SevenNet-l3i5 (machine-learned potential) run on LaZrTaO6 (P42nm) finished: volume = 14.2 Å³ per atom
GAM run on Ta2Cr (P4/nmm) (remark: without LO-TO splitting) finished: top optical phonon = 306 cm⁻¹